Relaxed structures from a DFT study of Co on Ga's site in GaAl7N8 (Cm)

They can include metastable forms and reference structures, such as a clean host or a free molecule. Learned potentials proposed many of the starting structures, and made any amorphous part.

A periodic cell (Al28CoGa3N32, charge -2, net moment 2 μB), relaxed in HSE06:
64
Lattice="-5.0094 -6.2314 -5.3961 5.0094 -6.2314 5.3961 -5.0098 -6.2314 5.3975" pbc="T T T"
Al -4.996 -7.78 -2.722
N -4.383 -9.351 -1.821
Al -2.489 -9.345 -1.8
N -4.412 -6.23 -1.783
Al -2.513 -6.23 -1.801
Al -2.489 -3.114 -1.799
N -6.876 -12.461 0.002
Al -4.946 -12.461 0.001
Ga -5.013 -9.353 -0.001
N -6.956 -9.344 -0.008
N -1.903 -9.341 0.003
Al -4.997 -6.23 0.012
N -1.96 -6.23 0.006
Ga -0.007 -6.23 -0.006
N -1.903 -3.118 0.003
Al -7.529 -10.913 0.908
N -4.403 -10.915 0.94
Al -2.481 -10.923 0.895
N -4.399 -7.772 0.908
Al -2.506 -7.798 0.909
N 0.61 -7.807 0.9
Al -2.507 -4.662 0.91
N 0.61 -4.653 0.901
N 0.666 -10.774 0.992
N 0.664 -1.683 0.991
N -6.893 -14.01 2.717
Al -5.001 -14.022 2.707
N -1.898 -14.024 2.71
N -6.893 -10.912 2.718
Al -5 -10.9 2.707
N -1.897 -10.898 2.71
Al 0.014 -10.911 2.675
Al -5.001 -7.771 2.71
N -1.881 -7.804 2.694
Al 0.015 -7.798 2.688
N -1.881 -4.655 2.695
Al 0.015 -4.662 2.688
N -4.32 -6.23 3.412
N -4.41 -15.576 3.595
Al -2.508 -15.577 3.592
N -4.377 -12.461 3.561
Al -2.478 -12.461 3.591
N -4.41 -9.346 3.596
Al -2.507 -9.345 3.592
N 0.627 -9.339 3.576
Al -2.484 -6.23 3.593
N 0.58 -6.23 3.561
Al 2.511 -6.23 3.609
Al -4.996 -15.619 5.41
N -1.9 -12.461 5.401
Al -4.995 -9.305 5.41
N -1.947 -9.346 5.389
Ga -0.005 -9.338 5.395
N 2.868 -6.23 5.391
Al -2.508 -14.024 6.296
Al -2.508 -10.899 6.296
N 0.61 -10.919 6.305
Al -2.52 -7.777 6.303
N 0.606 -7.776 6.336
Al 2.527 -7.768 6.292
N -1.903 -14.022 8.085
N -1.904 -10.9 8.084
Al 0.008 -10.921 8.108
Co -0.014 -12.459 10.688

A periodic cell (Al28CoGa3N32, charge -4), relaxed in HSE06 with forces of up to 0.13 eV/Å left:
64
Lattice="-5.0094 -6.2314 -5.3961 5.0094 -6.2314 5.3961 -5.0098 -6.2314 5.3975" pbc="T T T"
Al -4.998 -7.788 -2.722
Al -7.521 -9.386 -1.819
N -4.394 -9.334 -1.799
Al -2.513 -9.339 -1.811
N -4.435 -6.241 -1.761
Al -2.537 -6.241 -1.791
Al -2.513 -3.143 -1.812
N -6.785 -12.472 0.029
Al -0.021 -9.469 -0.018
N -6.97 -9.381 -0.032
Ga -5.031 -9.331 0.031
N -1.942 -9.33 0.004
N -1.991 -6.241 0.013
Ga -0.034 -6.239 -0.014
N -1.943 -3.153 0.004
Al -0.022 -3.007 -0.022
N -2.246 -12.473 0.105
Al -7.546 -10.952 0.887
Al -2.497 -10.899 0.916
Al -2.544 -7.794 0.947
N 0.58 -7.838 0.851
Al -2.544 -4.688 0.947
N 0.58 -4.641 0.851
N -4.409 -10.895 0.954
N 0.651 -10.828 0.984
N -4.44 -7.766 0.972
N 0.652 -1.651 0.984
N -6.909 -14.003 2.717
Al -5.018 -14.048 2.707
N -1.899 -14.045 2.72
N -6.91 -10.943 2.717
Al -5.018 -10.899 2.707
N -1.899 -10.9 2.721
Al 0.011 -10.926 2.673
N -1.791 -7.84 2.675
Al 0.092 -7.82 2.673
Al 0.091 -4.662 2.673
N -1.792 -4.643 2.676
Al -5.08 -7.679 2.918
N -4.034 -6.241 3.397
N -4.392 -12.473 3.545
N -4.408 -15.576 3.591
Al -2.491 -12.473 3.576
N -4.407 -9.371 3.589
N 0.615 -9.38 3.597
Al -2.511 -9.328 3.577
Al -2.288 -6.241 3.6
N 0.623 -6.241 3.553
Al 2.703 -6.241 3.632
N -1.93 -12.472 5.383
Ga -0.022 -9.383 5.427
N -1.961 -9.332 5.364
Al 0.17 -6.241 5.401
Al -0.012 -12.473 5.454
Al -2.548 -14.062 6.251
Al -2.549 -10.882 6.252
Al -2.536 -7.761 6.283
Al 2.512 -7.815 6.312
N 0.569 -10.948 6.369
N 0.6 -7.819 6.35
N -2.008 -14.112 8.004
N -2.006 -10.833 8.005
Al -0.069 -11.037 8.313
Co -0.328 -12.48 10.242

A periodic cell (Al28CoGa3N32, charge -3, net moment 1 μB), relaxed in HSE06 with forces of up to 0.13 eV/Å left:
64
Lattice="-5.0094 -6.2314 -5.3961 5.0094 -6.2314 5.3961 -5.0098 -6.2314 5.3975" pbc="T T T"
Al -4.993 -7.792 -2.714
Al -7.515 -9.368 -1.811
N -4.388 -9.352 -1.808
Al -2.501 -9.353 -1.802
N -4.428 -6.241 -1.762
Al -2.529 -6.242 -1.792
Al -2.503 -3.131 -1.806
Al -0.01 -9.456 -0.008
N -6.967 -9.371 -0.018
Ga -5.026 -9.348 0.02
N -1.93 -9.34 0.006
Al -5.013 -6.243 0.047
N -1.98 -6.242 0.013
Ga -0.022 -6.235 -0.006
N -1.936 -3.145 0.004
N -2.193 -12.469 0.066
Al -7.546 -10.942 0.897
N -4.413 -10.917 0.945
Al -2.5 -10.907 0.912
Al -2.533 -7.802 0.932
N 0.588 -7.834 0.871
Al -2.53 -4.681 0.929
N 0.59 -4.636 0.871
N 0.65 -10.834 0.979
N -4.429 -7.781 0.954
N 0.657 -1.647 0.992
N -6.903 -14.015 2.721
Al -5.011 -14.035 2.708
N -1.896 -14.038 2.715
N -6.906 -10.934 2.717
Al -5.012 -10.911 2.707
N -1.893 -10.908 2.716
Al 0.017 -10.925 2.675
N -1.838 -7.826 2.689
Al 0.05 -7.813 2.675
N -1.836 -4.653 2.686
Al 0.051 -4.666 2.675
Al -5.044 -7.75 2.839
N -4.171 -6.23 3.356
N -4.403 -15.569 3.591
N -4.386 -12.474 3.555
Al -2.484 -12.472 3.586
N -4.396 -9.385 3.587
N 0.619 -9.363 3.581
Al -2.504 -9.348 3.587
Al -2.392 -6.238 3.589
N 0.609 -6.24 3.556
Al 2.602 -6.249 3.635
N -1.92 -12.471 5.395
Ga -0.015 -9.363 5.409
N -1.956 -9.343 5.383
Al -5.026 -9.237 5.378
N -1.829 -6.241 5.404
Al 0.1 -6.24 5.393
Al -2.536 -14.049 6.271
Al -2.533 -10.896 6.277
N 0.583 -10.931 6.337
Al -2.531 -7.772 6.298
N 0.598 -7.796 6.341
Al 2.511 -7.805 6.304
N -1.96 -14.065 8.04
N -1.947 -10.888 8.053
Al -0.023 -10.958 8.205
Co -0.235 -12.506 10.373

A periodic cell (Al28CoGa3N32, charge +1, net moment 1 μB), relaxed in HSE06 with forces of up to 0.13 eV/Å left:
64
Lattice="-5.0094 -6.2314 -5.3961 5.0094 -6.2314 5.3961 -5.0098 -6.2314 5.3975" pbc="T T T"
Al -5.025 -7.766 -2.662
N -4.39 -9.336 -1.848
Al -2.491 -9.34 -1.808
N -4.414 -6.23 -1.776
Al -2.509 -6.23 -1.799
Al -2.491 -3.119 -1.808
N -6.974 -9.366 0.005
Ga -5.008 -9.354 -0.003
N -1.904 -9.341 -0.004
N -1.953 -6.229 0
Ga -0.005 -6.23 0.001
N -1.904 -3.118 -0.005
N 0.578 -10.962 0.916
Al -7.487 -10.93 0.905
N -4.359 -10.946 0.909
Al -2.463 -10.88 0.92
N -4.396 -7.764 0.918
Al -2.5 -7.788 0.905
N 0.612 -7.844 0.914
Al -2.5 -4.671 0.906
N 0.612 -4.615 0.914
N 0.578 -1.498 0.916
N -6.91 -14.011 2.694
Al -4.998 -14.013 2.691
N -1.903 -14.023 2.716
N -6.909 -10.911 2.694
Al -4.998 -10.909 2.691
N -1.903 -10.899 2.716
Al -0.015 -10.924 2.734
Al -5.02 -7.805 2.687
N -1.899 -7.785 2.703
Al 0.01 -7.791 2.698
N -1.9 -4.675 2.704
Al 0.009 -4.669 2.698
N 0.62 -9.355 3.548
N -4.417 -15.577 3.59
Al -2.513 -15.585 3.595
N -4.393 -12.461 3.562
Al -2.498 -12.461 3.607
N -4.417 -9.345 3.59
Al -2.513 -9.337 3.595
N -4.42 -6.23 3.567
Al -2.483 -6.23 3.59
N 0.629 -6.23 3.595
Al 2.537 -6.23 3.561
Al -5.024 -15.587 5.373
N -1.912 -12.461 5.404
Al -0.004 -12.461 5.415
Al -5.024 -9.335 5.373
N -1.965 -9.325 5.401
Ga 0.002 -9.336 5.393
Co -4.965 -6.23 5.362
N -1.89 -6.23 5.384
Al 0.02 -6.23 5.387
N 3.185 -6.23 5.394
Al -2.501 -14.023 6.295
Al -2.501 -10.899 6.295
N 0.613 -10.927 6.315
Al -2.477 -7.761 6.301
Al 2.546 -7.811 6.317
N 0.651 -7.745 6.306
N -1.902 -14.026 8.089
N -1.902 -10.896 8.089
Al -0.011 -10.886 8.083

A periodic cell (Al28CoGa3N32, charge +1, net moment 5 μB), relaxed in HSE06 with forces of up to 0.16 eV/Å left:
64
Lattice="-5.0094 -6.2314 -5.3961 5.0094 -6.2314 5.3961 -5.0098 -6.2314 5.3975" pbc="T T T"
Co -5.007 -6.23 -5.392
Al -5.014 -7.782 -2.677
N -4.387 -9.342 -1.843
Al -2.49 -9.341 -1.807
N -4.417 -6.23 -1.797
Al -2.51 -6.23 -1.806
Al -2.49 -3.118 -1.807
N -6.886 -12.461 0.002
N -6.964 -9.353 -0.001
Ga -5.008 -9.342 -0.002
N -1.9 -9.338 -0.001
Al -5.009 -6.23 0.009
N -1.951 -6.23 -0.006
Ga -0.002 -6.23 -0.003
N -1.9 -3.122 -0.001
Al -7.477 -10.916 0.899
N -4.376 -10.931 0.909
Al -2.488 -10.876 0.914
N 0.605 -10.906 0.898
N -4.397 -7.755 0.93
Al -2.502 -7.782 0.906
N 0.613 -7.826 0.916
Al -2.502 -4.677 0.906
N 0.613 -4.633 0.916
N 0.605 -1.553 0.898
N -6.91 -14.014 2.694
Al -5.001 -14.011 2.689
N -1.896 -14.025 2.702
N -6.91 -10.909 2.694
Al -5.001 -10.912 2.689
N -1.896 -10.897 2.702
Al -0.005 -10.909 2.719
Al -5.016 -7.808 2.701
N -1.902 -7.786 2.704
Al 0.005 -7.791 2.696
N -1.902 -4.673 2.704
Al 0.005 -4.668 2.696
N -4.416 -15.569 3.592
Al -2.511 -15.58 3.594
N -4.389 -12.461 3.558
Al -2.492 -12.461 3.597
N -4.416 -9.354 3.592
Al -2.511 -9.342 3.595
N 0.622 -9.349 3.554
N -4.396 -6.23 3.603
Al -2.458 -6.23 3.606
N 0.608 -6.23 3.59
Al 2.506 -6.23 3.563
Al -5.013 -15.564 5.377
N -1.907 -12.461 5.397
Al -5.013 -9.358 5.377
N -1.955 -9.338 5.396
Ga 0.002 -9.348 5.394
Al 0.03 -6.23 5.392
N 3.112 -6.23 5.392
Al -2.5 -14.019 6.295
Al -2.5 -10.903 6.295
N 0.612 -10.936 6.326
Al -2.467 -7.775 6.295
N 0.634 -7.76 6.306
Al 2.522 -7.815 6.311
N -1.899 -14.018 8.096
N -1.9 -10.904 8.096
Al -0.007 -10.883 8.097

A periodic cell (Al28CoGa3N32, charge +1, net moment 3 μB), relaxed in HSE06 with forces of up to 0.17 eV/Å left:
64
Lattice="-5.0094 -6.2314 -5.3961 5.0094 -6.2314 5.3961 -5.0098 -6.2314 5.3975" pbc="T T T"
Al -5.012 -7.783 -2.674
N -4.389 -9.345 -1.837
Al -2.491 -9.337 -1.808
N -4.414 -6.23 -1.794
Al -2.509 -6.229 -1.806
Al -2.488 -3.12 -1.811
N -1.867 -12.44 0.002
N -6.974 -9.361 0.005
Ga -5.008 -9.347 -0.001
N -1.908 -9.329 -0.006
N -1.955 -6.228 -0.006
Ga -0.004 -6.23 -0.003
N -1.899 -3.124 -0.009
Al -7.502 -10.923 0.898
N -4.368 -10.942 0.91
Al -2.474 -10.857 0.926
N 0.562 -10.901 0.893
N -4.396 -7.757 0.925
Al -2.501 -7.78 0.906
N 0.614 -7.824 0.916
Al -2.499 -4.674 0.906
N 0.618 -4.641 0.917
N 0.581 -1.578 0.913
N -6.91 -14.011 2.688
Al -4.998 -14.01 2.69
N -1.896 -14.025 2.714
N -6.914 -10.911 2.685
Al -5.001 -10.908 2.692
N -1.899 -10.897 2.712
Al -0.009 -10.913 2.719
Al -5.012 -7.803 2.697
N -1.899 -7.781 2.706
Al 0.011 -7.789 2.697
N -1.9 -4.678 2.706
Al 0.012 -4.671 2.698
N 0.623 -9.351 3.549
Al 2.53 -6.226 3.549
N -4.417 -15.568 3.59
Al -2.512 -15.585 3.595
N -4.389 -12.459 3.556
Al -2.491 -12.462 3.604
N -4.412 -9.351 3.59
Al -2.508 -9.338 3.595
N -4.42 -6.222 3.584
Al -2.481 -6.231 3.6
N 0.625 -6.23 3.603
Al -5.024 -15.558 5.377
N -1.905 -12.463 5.4
Al 0.001 -12.459 5.405
Al -5.01 -9.365 5.379
N -1.955 -9.334 5.398
Ga 0.007 -9.341 5.39
Co -4.971 -6.253 5.399
N -1.898 -6.234 5.395
Al 0.011 -6.229 5.391
Al -2.5 -14.019 6.296
Al -2.497 -10.905 6.295
N 0.615 -10.929 6.318
Al -2.493 -7.78 6.298
Al 2.547 -7.832 6.324
N 0.654 -7.744 6.302
N -1.896 -14.022 8.094
N -1.898 -10.894 8.091
Al -0.006 -10.882 8.09

A periodic cell (Al28CoGa3N32, charge +2, net moment 4 μB), relaxed in DD-RSH-CAM with forces of up to 0.10 eV/Å left:
64
Lattice="-5.0094 -6.2314 -5.3961 5.0094 -6.2314 5.3961 -5.0098 -6.2314 5.3975" pbc="T T T"
Al -5.026 -7.785 -2.664
N -4.393 -9.347 -1.851
Al -7.525 -9.364 -1.8
Al -2.497 -9.352 -1.812
N -4.421 -6.241 -1.796
Al -2.513 -6.24 -1.804
Al -2.498 -3.131 -1.811
N -6.974 -9.368 0
Ga -5.009 -9.345 -0.01
N -1.912 -9.347 -0.004
Al -5.015 -6.241 0.011
N -1.956 -6.242 -0.009
Ga -0.008 -6.241 -0.005
N -1.911 -3.134 -0.003
Al -7.47 -10.924 0.901
N -4.386 -10.948 0.906
N 0.578 -10.932 0.887
Al -2.502 -10.848 0.938
N -4.399 -7.763 0.929
Al -2.504 -7.785 0.903
N 0.613 -7.844 0.915
Al -2.505 -4.698 0.902
N 0.613 -4.639 0.916
N 0.578 -1.55 0.887
N -6.917 -14.024 2.69
Al -5.005 -14.019 2.698
N -1.904 -14.039 2.705
N -6.917 -10.919 2.688
Al -5.005 -10.927 2.699
N -1.904 -10.907 2.705
Al -0.016 -10.929 2.732
Al -5.023 -7.829 2.69
N -1.909 -7.795 2.705
Al 0.002 -7.812 2.689
N -1.909 -4.686 2.703
Al 0.002 -4.671 2.691
N 0.616 -9.366 3.545
Al 2.495 -6.242 3.518
N -4.422 -15.583 3.588
N -4.393 -12.473 3.556
Al -2.501 -12.473 3.601
N -4.423 -9.361 3.588
Al -2.516 -9.35 3.595
N -4.423 -6.241 3.621
Al -2.453 -6.24 3.597
N 0.601 -6.242 3.592
Al -5.028 -15.561 5.364
N -1.912 -12.472 5.398
Al -5.028 -9.384 5.365
Ga 0.001 -9.369 5.386
N -1.964 -9.345 5.395
N -1.896 -6.242 5.396
Al 0.02 -6.241 5.388
N 3.078 -6.241 5.398
Co 4.996 -6.241 5.386
Al -2.502 -14.031 6.292
N 0.61 -10.951 6.326
Al -2.502 -10.913 6.292
Al 2.507 -7.865 6.333
Al -2.46 -7.791 6.298
N 0.623 -7.765 6.302
N -1.903 -14.031 8.094
N -1.903 -10.915 8.094
Al -0.014 -10.885 8.087

A periodic cell (Al28CoGa3N32, net moment 4 μB), relaxed in DD-RSH-CAM:
64
Lattice="-5.0094 -6.2314 -5.3961 5.0094 -6.2314 5.3961 -5.0098 -6.2314 5.3975" pbc="T T T"
Al -5.003 -7.79 -2.701
N -4.381 -9.345 -1.843
Al -2.484 -9.345 -1.805
N -4.415 -6.23 -1.804
Al -2.51 -6.23 -1.808
Al -2.484 -3.114 -1.803
Co -9.996 -12.462 0.007
N -6.911 -12.461 0.003
Al -4.997 -12.461 0.001
N -1.942 -12.46 0.007
N -6.965 -9.346 -0.003
Ga -5.01 -9.345 -0.007
N -1.905 -9.343 0
Al -5.002 -6.23 0.001
N -1.956 -6.229 -0.005
N -1.904 -3.116 0.002
Al -7.512 -10.904 0.903
N -4.394 -10.932 0.919
Al -2.497 -10.9 0.907
N 0.61 -10.86 0.911
N -4.395 -7.758 0.918
Al -2.501 -7.789 0.904
N 0.616 -7.816 0.917
Al -2.501 -4.67 0.904
N 0.617 -4.644 0.918
N 0.607 -1.598 0.91
N -6.906 -14.014 2.697
Al -5.001 -14.017 2.697
N -1.895 -14.024 2.703
N -6.907 -10.907 2.698
Al -5.004 -10.907 2.696
N -1.895 -10.897 2.702
Al 0.006 -10.899 2.698
Al -5.002 -7.784 2.699
N -1.892 -7.793 2.698
Al 0.01 -7.789 2.698
N -1.892 -4.667 2.699
Al 0.01 -4.671 2.698
N -4.415 -15.576 3.591
Al -2.51 -15.577 3.59
N -4.382 -12.461 3.554
Al -2.483 -12.461 3.593
N -4.415 -9.347 3.592
Al -2.51 -9.343 3.592
N 0.628 -9.344 3.557
N -4.369 -6.23 3.56
Al -2.476 -6.229 3.59
N 0.6 -6.23 3.594
Al 2.509 -6.23 3.597
Al -5.006 -15.569 5.393
Ga -5.011 -12.461 5.391
N -1.901 -12.462 5.397
Al -5.006 -9.355 5.393
N -1.954 -9.346 5.394
Ga 0.002 -9.346 5.394
Al -2.499 -14.016 6.301
Al -2.499 -10.907 6.3
N 0.614 -10.936 6.317
Al -2.499 -7.787 6.299
N 0.619 -7.757 6.315
Al 2.515 -7.788 6.302
N -1.895 -14.015 8.097
N -1.895 -10.907 8.096
Al 0.008 -10.911 8.099

A periodic cell (Al28CoGa3N32, charge -1, net moment 3 μB), relaxed in DD-RSH-CAM with forces of up to 0.13 eV/Å left:
64
Lattice="-5.0094 -6.2314 -5.3961 5.0094 -6.2314 5.3961 -5.0098 -6.2314 5.3975" pbc="T T T"
Al -4.995 -7.799 -2.706
N -4.378 -9.357 -1.83
Al -2.482 -9.348 -1.801
N -4.415 -6.23 -1.797
Al -2.513 -6.23 -1.806
Al -2.483 -3.112 -1.802
N -6.902 -12.461 0.001
Al -4.985 -12.461 0.001
Ga -5.011 -9.351 -0.003
N -6.961 -9.342 -0.007
N -1.902 -9.343 0.001
Al -5.001 -6.23 0.002
N -1.96 -6.229 0
N -1.903 -3.116 0
Al -7.519 -10.905 0.908
N -4.4 -10.928 0.931
Al -2.495 -10.912 0.897
N -4.393 -7.763 0.906
Al -2.5 -7.795 0.905
N 0.619 -7.807 0.91
Al -2.501 -4.664 0.905
N 0.618 -4.652 0.91
N 0.648 -10.799 0.964
N 0.647 -1.66 0.964
N -6.9 -14.013 2.711
Al -5.004 -14.022 2.703
N -1.896 -14.024 2.702
N -6.899 -10.909 2.711
Al -5.003 -10.9 2.702
N -1.896 -10.898 2.703
Al 0.015 -10.893 2.69
Al -4.996 -7.774 2.697
N -1.888 -7.798 2.696
Al 0.009 -7.789 2.691
N -1.888 -4.662 2.695
Al 0.009 -4.671 2.691
N -4.35 -6.23 3.466
N -4.412 -15.577 3.597
Al -2.508 -15.577 3.589
N -4.378 -12.461 3.554
Al -2.477 -12.461 3.589
N -4.413 -9.345 3.596
Al -2.509 -9.345 3.589
N 0.63 -9.334 3.567
Al -2.494 -6.229 3.588
N 0.585 -6.23 3.58
Al 2.5 -6.229 3.6
Al -4.996 -15.587 5.41
Ga -5.013 -12.461 5.391
N -1.901 -12.461 5.396
Al -4.997 -9.336 5.409
N -1.952 -9.349 5.389
Ga -0.002 -9.34 5.394
N 2.959 -6.229 5.391
Al -2.498 -14.017 6.299
Al -2.499 -10.905 6.299
N 0.616 -10.928 6.302
Al -2.51 -7.786 6.304
N 0.608 -7.763 6.327
Al 2.513 -7.778 6.292
N -1.897 -14.017 8.091
N -1.897 -10.905 8.091
Al 0.014 -10.917 8.093
Co -0.001 -12.461 10.788

A periodic cell (Al28CoGa3N32, charge -2, net moment 2 μB), relaxed in DD-RSH-CAM:
64
Lattice="-5.0094 -6.2314 -5.3961 5.0094 -6.2314 5.3961 -5.0098 -6.2314 5.3975" pbc="T T T"
Al -4.993 -7.785 -2.723
N -4.381 -9.355 -1.82
Al -2.488 -9.347 -1.8
N -4.412 -6.23 -1.789
Al -2.513 -6.23 -1.801
Al -2.487 -3.112 -1.799
N -6.883 -12.461 0.002
Al -4.949 -12.461 0.004
Ga -5.012 -9.353 -0.002
N -6.955 -9.34 -0.009
N -1.902 -9.343 0.004
Al -4.993 -6.229 0.007
N -1.959 -6.229 0.005
N -1.901 -3.117 0.004
Al -7.528 -10.906 0.91
N -4.41 -10.915 0.943
Al -2.489 -10.925 0.895
N -4.398 -7.771 0.904
Al -2.506 -7.797 0.907
N 0.611 -7.802 0.904
Al -2.508 -4.663 0.908
N 0.611 -4.657 0.905
N 0.675 -10.75 1.002
N 0.672 -1.706 0.999
N -6.892 -14.011 2.72
Al -5.001 -14.022 2.709
N -1.897 -14.024 2.708
N -6.891 -10.911 2.72
Al -5 -10.9 2.709
N -1.897 -10.899 2.708
Al 0.016 -10.905 2.674
Al -4.996 -7.769 2.703
N -1.881 -7.806 2.692
Al 0.013 -7.799 2.688
N -1.882 -4.653 2.693
Al 0.013 -4.661 2.688
N -4.317 -6.231 3.402
N -4.41 -15.577 3.596
Al -2.508 -15.575 3.592
N -4.376 -12.461 3.559
Al -2.476 -12.461 3.59
N -4.41 -9.345 3.596
Al -2.507 -9.347 3.592
N 0.63 -9.336 3.578
Al -2.486 -6.23 3.588
N 0.572 -6.23 3.561
Al 2.5 -6.23 3.608
Al -4.991 -15.61 5.414
Ga -5.013 -12.462 5.391
N -1.897 -12.461 5.4
N -1.947 -9.35 5.388
Al -4.991 -9.315 5.414
Ga -0.004 -9.338 5.394
N 2.846 -6.231 5.388
Al -2.509 -14.023 6.296
Al -2.508 -10.9 6.296
N 0.61 -10.92 6.301
Al -2.52 -7.784 6.305
N 0.599 -7.776 6.339
Al 2.519 -7.766 6.292
N -1.9 -14.02 8.085
N -1.902 -10.903 8.085
Al 0.012 -10.923 8.103
Co -0.006 -12.458 10.699

A periodic cell (Al28CoGa3N32, charge -4), relaxed in DD-RSH-CAM:
64
Lattice="-5.0094 -6.2314 -5.3961 5.0094 -6.2314 5.3961 -5.0098 -6.2314 5.3975" pbc="T T T"
Al -5.003 -7.792 -2.726
Al -7.524 -9.388 -1.818
N -4.395 -9.329 -1.797
Al -2.517 -9.335 -1.814
N -4.441 -6.241 -1.768
Al -2.54 -6.241 -1.792
Al -2.517 -3.147 -1.814
N -6.786 -12.472 0.037
Al -0.018 -9.452 -0.012
N -6.971 -9.385 -0.036
Ga -5.031 -9.329 0.031
N -1.941 -9.334 0.005
N -1.992 -6.241 0.011
Ga -0.034 -6.241 -0.015
N -1.942 -3.148 0.005
Al -0.018 -3.027 -0.013
N -2.229 -12.473 0.117
Al -7.55 -10.949 0.89
Al -2.508 -10.901 0.921
Al -2.542 -7.793 0.95
N 0.583 -7.834 0.851
Al -2.542 -4.69 0.95
N 0.582 -4.647 0.851
N -4.412 -10.895 0.954
N 0.646 -10.821 0.981
N -4.439 -7.763 0.968
N 0.646 -1.658 0.979
Al -5.02 -14.05 2.708
N -6.911 -14 2.719
N -1.904 -14.045 2.723
N -6.911 -10.945 2.719
Al -5.02 -10.895 2.707
N -1.903 -10.901 2.723
Al 0.007 -10.921 2.671
N -1.781 -7.847 2.673
Al 0.1 -7.826 2.673
Al 0.099 -4.656 2.673
N -1.781 -4.636 2.673
Al -5.079 -7.656 2.91
N -3.991 -6.241 3.403
N -4.398 -12.473 3.543
N -4.416 -15.584 3.594
Al -2.497 -12.473 3.578
N -4.416 -9.362 3.593
N 0.614 -9.385 3.6
Al -2.515 -9.326 3.578
Al -2.256 -6.242 3.596
N 0.612 -6.241 3.557
Al 2.715 -6.241 3.628
N -1.931 -12.472 5.384
Al -0.011 -12.473 5.45
Ga -0.022 -9.385 5.428
N -1.961 -9.328 5.361
Al 0.163 -6.241 5.405
Al -2.549 -14.068 6.25
Al -2.549 -10.876 6.251
Al -2.54 -7.764 6.286
Al 2.5 -7.812 6.317
N 0.571 -10.952 6.365
N 0.597 -7.818 6.351
N -2.022 -14.127 7.999
N -2.021 -10.819 7.999
Al -0.069 -11.059 8.306
Co -0.305 -12.477 10.235

A periodic cell (Al28CoGa3N32, charge -4), relaxed in DD-RSH-CAM:
64
Lattice="-5.0094 -6.2314 -5.3961 5.0094 -6.2314 5.3961 -5.0098 -6.2314 5.3975" pbc="T T T"
Al -4.983 -7.789 -2.716
Al -7.503 -9.366 -1.819
Al -2.503 -9.356 -1.802
N -4.386 -9.347 -1.807
N -4.428 -6.241 -1.752
Al -2.53 -6.241 -1.785
Al -2.503 -3.126 -1.802
N -6.963 -9.372 -0.028
Ga -5.026 -9.335 0.021
N -1.961 -9.328 0.017
N -1.988 -6.241 0.018
Ga -0.027 -6.241 -0.009
N -1.961 -3.154 0.017
N -2.344 -12.473 0.083
N 0.576 -7.855 0.846
N 0.575 -4.627 0.846
Al -7.519 -10.945 0.899
Al -2.522 -10.9 0.914
N -4.432 -10.898 0.951
N 0.692 -10.822 1.013
N -4.442 -7.774 0.956
Al -2.548 -7.791 0.95
Al -2.548 -4.692 0.95
N 0.692 -1.66 1.014
N -6.896 -14.011 2.733
Al -5.009 -14.039 2.708
N -1.883 -14.033 2.709
N -6.896 -10.934 2.733
Al -5.009 -10.906 2.708
N -1.883 -10.913 2.709
Al 0.027 -10.925 2.68
N -1.811 -7.839 2.687
Al 0.066 -7.825 2.658
Al 0.066 -4.657 2.658
N -1.811 -4.643 2.687
Al -5.051 -7.732 2.876
N -4.095 -6.241 3.294
N -4.386 -12.473 3.547
N 0.604 -6.241 3.529
N -4.373 -15.554 3.572
Al -2.486 -12.473 3.576
N -4.373 -9.392 3.572
N 0.624 -9.366 3.589
Al -2.493 -9.348 3.578
Al -2.351 -6.241 3.585
Al 2.622 -6.241 3.635
Al -5.042 -15.756 5.353
N -1.931 -12.473 5.383
Ga -0.016 -9.379 5.417
N -1.953 -9.342 5.368
Al -5.042 -9.188 5.352
N -1.791 -6.241 5.406
Al 0.162 -6.241 5.391
Al -0.012 -12.473 5.457
Al -2.554 -14.06 6.254
Al -2.554 -10.885 6.254
Al -2.509 -7.768 6.295
N 0.577 -7.816 6.348
Al 2.488 -7.813 6.31
N 0.567 -10.94 6.352
N -1.987 -14.073 8.018
N -1.987 -10.872 8.018
Al -0.042 -10.982 8.272
Co -0.246 -12.473 10.468

A periodic cell (Al28CoGa3N32, charge -3, net moment 1 μB), relaxed in DD-RSH-CAM:
64
Lattice="-5.0094 -6.2314 -5.3961 5.0094 -6.2314 5.3961 -5.0098 -6.2314 5.3975" pbc="T T T"
Al -4.982 -7.79 -2.708
Al -7.504 -9.353 -1.818
N -4.388 -9.352 -1.814
Al -2.499 -9.364 -1.799
N -4.422 -6.242 -1.751
Al -2.523 -6.242 -1.786
Al -2.498 -3.119 -1.798
N -2.201 -12.472 0.037
N -6.964 -9.371 -0.019
Ga -5.022 -9.344 0.016
N -1.955 -9.336 0.014
N -1.982 -6.241 0.017
Ga -0.02 -6.241 -0.009
N -1.956 -3.145 0.015
Al -7.521 -10.936 0.91
N -4.425 -10.924 0.935
Al -2.518 -10.913 0.901
N 0.58 -7.859 0.86
N -4.435 -7.78 0.949
Al -2.541 -7.799 0.936
Al -2.54 -4.684 0.936
N 0.58 -4.624 0.86
N 0.673 -10.856 0.997
N 0.674 -1.626 0.998
N -6.894 -14.021 2.727
Al -5.001 -14.029 2.705
N -1.881 -14.027 2.7
N -6.894 -10.926 2.728
Al -5.001 -10.916 2.705
N -1.88 -10.917 2.699
Al 0.028 -10.924 2.689
N -1.839 -7.831 2.689
Al 0.04 -7.826 2.661
N -1.839 -4.651 2.689
Al 0.04 -4.656 2.661
Al -5.033 -7.767 2.839
N -4.179 -6.242 3.348
N -4.383 -12.472 3.549
N 0.581 -6.241 3.544
N -4.373 -15.544 3.569
Al -2.484 -12.472 3.58
N -4.372 -9.401 3.568
Al -2.494 -9.36 3.579
N 0.623 -9.361 3.581
Al -2.401 -6.241 3.574
Al 2.53 -6.242 3.619
Al -5.038 -15.74 5.352
N -1.93 -12.473 5.39
Ga -0.013 -9.369 5.411
N -1.955 -9.343 5.378
Al -5.038 -9.203 5.351
N -1.84 -6.241 5.399
Al 0.082 -6.241 5.386
Al -0.012 -12.471 5.456
Al -2.543 -14.052 6.269
Al -2.543 -10.893 6.269
N 0.575 -10.932 6.346
Al -2.511 -7.777 6.306
N 0.584 -7.79 6.332
Al 2.491 -7.8 6.297
N -1.963 -14.04 8.048
N -1.964 -10.906 8.048
Al -0.024 -10.947 8.235
Co -0.113 -12.473 10.563
